Simulation summary

r²SCAN predicts that tetragonal NiRh₃Zn₄ in No. 123 has an ε_1 at 633 nm of -3.8 and an imaginary dielectric function ε_2(633 nm) of 15.